Task: estimate the RPBE on r2SCAN+rVV10 geometries result for a short-circuited TiN(111)/Hf0.5Zr0.5O2(001)/TiN(111) capacitor with a polar Pca2_1 film and N-terminated electrodes (8 cation layers, ordered alloy, rock-salt TiN pseudomorphic to the film, abrupt, single domain, P = 0 for cubic fluorite, 1/2 O vacancy per outermost top-interface cation, P pointing away from the top interface) (remark: not checked against measurements).
Answer: out-of-plane E-field in the film (negative if depolarizing) 10.2 MV/cm

Task: estimate the LDA on r2SCAN+rVV10 geometries result for a shorted capacitor of polar (Pca21) Hf0.5Zr0.5O2 (001) between Cu(111) electrodes (8 cation planes thick, ordered alloy, fcc Cu strained to fit the film, abrupt single-domain model, polarization counted from cubic fluorite) (remark: not checked against measurements).
Answer: out-of-plane E-field in the film (negative if depolarizing) 4.6 MV/cm

Q: What does r2SCAN+rVV10 give for a short-circuited RuO2(100)/Hf0.5Zr0.5O2(001)/RuO2(100) capacitor with a polar Pca2_1 film and O-terminated electrodes (8 cation planes thick, ordered alloy, rutile RuO2 strained to fit the film, abrupt single-domain model, polarization counted from cubic fluorite, with 1 O removed for each outermost cation at its top interface, polarized toward the top interface) (remark: not checked against measurements; an electrode reconstructed)?
A: The out-of-plane E-field in the film (negative if depolarizing) is -6.7 MV/cm.

Q: What does LDA on r2SCAN+rVV10 geometries give for an MFM capacitor at 0 V (ferroelectric: Pca21 Hf0.5Zr0.5O2 (111), both electrodes: Ir (111)) (6 cation planes thick, ordered alloy, fcc Ir strained to fit the film, abrupt single-domain model, polarization counted from cubic fluorite, with 1/2 O added for each outermost cation at its top interface, polarized away from the top interface) (remark: not checked against measurements)?
A: The out-of-plane E-field in the film (negative if depolarizing) is -3.6 MV/cm.